Simulation summary

* strontium tin oxide (Sr2SnO4) (Cmce), neutral missing O atom (VO), site 8e at 0.25 0.48 0.25, O-rich: DFT (r2SCAN) unrelaxed formation energy 5.17 eV, change of net moment 0.0 μB
* zirconium germanide (ZrGe2) (Cmcm), neutral missing Zr atom (VZr), Zr-rich: DFT (r2SCAN) unrelaxed formation energy 3.49 eV, change of net moment 0.0 μB
* D1a WNi4, neutral missing W atom (VW), W-rich: DFT (r2SCAN) unrelaxed formation energy 3.51 eV
* calcite-type ScBO3, neutral missing O atom (VO), O-rich: DFT (r2SCAN) unrelaxed formation energy 7.09 eV, change of net moment 0.0 μB
* orthorhombic NiGe (Pnma), neutral missing Ge atom (VGe), Ge-rich: DFT (r2SCAN) unrelaxed formation energy 2.03 eV, change of net moment 0.0 μB
* vanadium molybdenum oxide (V2MoO8) (Cmm2), neutral missing Mo atom (Va_Mo), Mo-rich: r²SCAN+rVV10 (remark: Another defect let the crystal relax to a form that is 2 meV per atom lower, so the crystal is unstable at 0 K) unrelaxed formation energy 17.33 eV, change of net moment 0.0 μB
* HfVGe (P4/nmm), neutral Ge vacancy, Ge-rich: DFT (r2SCAN) unrelaxed formation energy 4.31 eV, change of net moment 0.0 μB
* defect chalcopyrite ZnGa2Se4 (I-4), neutral missing Ga atom (VGa), site 2c at 0 0.5 0.25, Ga-rich: DFT (r2SCAN) unrelaxed formation energy 4.75 eV, change of net moment 1 μB
* RbUO2(NO3)3 (R-3c), neutral Rb vacancy, Rb-rich: DFT (r2SCAN) unrelaxed formation energy 7.02 eV, change of net moment 1 μB
* magnesium zinc oxide (MgZnO2) (P3m1), neutral missing Zn atom (VZn), Zn-rich: DFT (r2SCAN) unrelaxed formation energy 6.99 eV, change of net moment 2 μB
* Al2GeS (I-42d), neutral missing Al atom (VAl), Al-rich: DFT (r2SCAN) unrelaxed formation energy 3.08 eV
* bismuth copper sulfide (BiCu3S4) (I-42m), neutral missing Cu atom (VCu), site 2b at 0 0 0.5, Cu-rich: DFT (r2SCAN) unrelaxed formation energy 1.54 eV, change of net moment 0.0 μB